Computed values

Hf3Pd4P3 (Pnma) by r²SCAN → total magnetic moment per atom 0.00 μB/atom
HgZnS2 (I-42d) by r²SCAN → total magnetic moment per atom 0.00 μB/atom
CaIrSn (Pnma) by r²SCAN → total magnetic moment per atom 0.00 μB/atom
ScRuB2 (Pnma) by r²SCAN → total magnetic moment per atom 0.00 μB/atom